Calculated properties

| Formula | Symmetry | Case | Theory | Remark | Result |
|---|---|---|---|---|---|
| GeZnO2 | P4/nmm | - | SCAN | - | density of electronic states g(E) within roughly 0.2 eV on either side of the Fermi level 0.137 states/eV per atom |
| InGaS2 | Pmn21 | - | PBEsol | - | lowest zone-center optical phonon frequency (negative if imaginary) 49.62 cm^-1; mean clamped-ion dielectric constant 9.955; isotropically averaged refractive index n(λ → ∞) 3.155 |
| ordered WSe1.25Te0.75 | P3m1 | -0.5% uniaxial strain along [1-100] | LDA | doubtful | conduction-band effective mass 0.44 m0 |
| ordered Ga0.2Al0.8Sb | Imm2 | -2.25% biaxial strain in the (010) plane | PET-OMAD-S (machine-learned potential) | - | volume per atom 28.1 A^3/atom |